DFT results

Cu2Sb-type MnAlGe (space group P4/nmm), +1% biaxial strain in the (110) plane by PBEsol -> lowest optical phonon at the zone centre (negative if imaginary) 122.9 cm⁻¹
La<sub>3</sub>MnSb (space group #99) by HISS -> lowest optical phonon at the zone centre (negative if imaginary) -144.1 cm⁻¹